Computed values

Compound; Symmetry; Functional; Wavenumber of the lowest-lying optical phonon at the Brillouin zone centre (negative if imaginary) [cm-1]
Pb₄Sb₂S; I4/mmm; PET-MAD-S 1.6 (machine-learned potential); -71.01